{"compound": "ordered CuIn0.5Al0.5Se2", "space_group": "I-4, no. 82", "system": "Sn_In", "method": "HSE06", "trap level Et − Ev (0/+) [eV]": 1.09, "trap depth Ec − Et (0/+) [eV]": 0.37, "trap level Et − Ev (-/0) [eV]": 1.40, "trap depth Ec − Et (-/0) [eV]": 0.07}
{"compound": "Ba2Sc2B4O11", "space_group": "C2/c, no. 15", "system": "N_O, crystallographic site 4e, x/a = 0, y/b = 0.58, z/c = 0.25", "method": "HSE06", "trap level Et − Ev (0/+) [eV]": 0.75, "trap depth Ec − Et (0/+) [eV]": 4.57, "trap level Et − Ev (-/0) [eV]": 2.08, "trap depth Ec − Et (-/0) [eV]": 3.23}
{"compound": "wurtzite AlN", "system": "Hf_Al–Zn_Al pair", "method": "HSE06", "trap level Et − Ev (0/+) [eV]": 0.41, "trap depth Ec − Et (0/+) [eV]": 5.19, "trap level Et − Ev (-/0) [eV]": 5.38, "trap depth Ec − Et (-/0) [eV]": 0.22}
{"compound": "ordered Hf0.75Zr0.25O2", "space_group": "P1, no. 1", "system": "Al_Zr", "method": "HSE06", "trap level Et − Ev (-/+) [eV]": 1.26, "trap depth Ec − Et (-/+) [eV]": 4.52}
{"compound": "In2Sr3P4", "space_group": "Pnnm, no. 58", "system": "Mg_In", "method": "HSE06", "remark": "further charges may be stable", "trap level Et − Ev (-/0) [eV]": 0.02, "trap depth Ec − Et (-/0) [eV]": 1.31}
{"compound": "sulvanite-type Cu3TaS4", "space_group": "P-43m", "system": "Ti on Ta's site", "method": "HSE06", "trap level Et − Ev (-/0) [eV]": 0.52, "trap depth Ec − Et (-/0) [eV]": 2.40}
{"compound": "chalcopyrite CdGeP2", "system": "H_i", "method": "r2SCAN with HSE06 band edges", "remark": "further charges may be stable", "trap level Et − Ev (-/+) [eV]": 1.32, "trap depth Ec − Et (-/+) [eV]": 0.34}
{"compound": "W2GaLiO8", "space_group": "P2/c, no. 13", "system": "H_i", "method": "HSE06", "remark": "further charges may be stable", "trap level Et − Ev (0/+) [eV]": 3.95, "trap depth Ec − Et (0/+) [eV]": 0.73}
{"compound": "GeO", "space_group": "Pca2_1, no. 29", "system": "V_O", "method": "r2SCAN+rVV10 with HSE06 band edges", "remark": "further charges may be stable", "trap level Et − Ev (0/+) [eV]": 0.30, "trap depth Ec − Et (0/+) [eV]": 2.41, "trap level Et − Ev (2-/0) [eV]": 1.73, "trap depth Ec − Et (2-/0) [eV]": 0.98}
{"compound": "Al2Ga2As2O9", "space_group": "Pbam, no. 55", "system": "Si_Ga", "method": "r2SCAN with HSE06 band edges", "trap level Et − Ev (0/+) [eV]": 3.33, "trap depth Ec − Et (0/+) [eV]": 1.67}
{"compound": "tetragonal MoMgSr2O6", "system": "Mg_Sr", "method": "r2SCAN with HSE06 band edges", "trap level Et − Ev (0/2+) [eV]": 0.79, "trap depth Ec − Et (0/2+) [eV]": 2.75}
{"compound": "La2O2Se", "space_group": "P-3m1", "system": "N on O's site", "method": "r2SCAN with HSE06 band edges", "trap level Et − Ev (-/0) [eV]": 0.82, "trap depth Ec − Et (-/0) [eV]": 2.56}
{"compound": "SnS2", "space_group": "R-3m, no. 166", "system": "Ga_Sn, Wyckoff 6c, x = 0, y = 0, z = 0.44", "method": "HSE06", "remark": "further charges may be stable", "trap level Et − Ev (-/+) [eV]": 0.68, "trap depth Ec − Et (-/+) [eV]": 1.58}
{"compound": "LiCa7Ge3H3", "space_group": "Pnma", "system": "B on Ge's site, site 4c at 0.39 0.25 0.42", "method": "r2SCAN with HSE06 band edges", "trap level Et − Ev (-/0) [eV]": 0.72, "trap depth Ec − Et (-/0) [eV]": 0.52}
{"compound": "θ-Al2O3", "space_group": "C2/m", "system": "Ga on Al's site next to Ga on Al's site", "method": "PBE0", "remark": "some electrons of Ga_Al–Ga_Al(-2) may be the host's own; the host may rearrange around Ga_Al–Ga_Al(-2)", "trap level Et − Ev (2-/0) [eV]": 6.92}
{"compound": "ZnCu2GeSe2S2", "space_group": "Pmn2_1, no. 31", "system": "Mg_Cu", "method": "r2SCAN with HSE06 band edges", "remark": "further charges may be stable", "trap level Et − Ev (0/+) [eV]": 1.44, "trap depth Ec − Et (0/+) [eV]": 0.02}